First-principles data

O-deficient site (V_O) with added S close to the a-HfO₂/a-In₃GaZn₂O₈ interface, z = 0.1 Å into amorphous HfO₂, with z = 0 at interface 1 by r²SCAN (remark: one site in one model; a lower state of another sort isn't counted; a lower structure may be missing; the defect moves or rebonds away from this site; includes a wider rearrangement of the stack; its depth differs with its charge; not checked against measurements) → energy gain on capture of a free S atom (positive if bound), Fermi level at the centre of the a-In₃GaZn₂O₈ gap 1.79 eV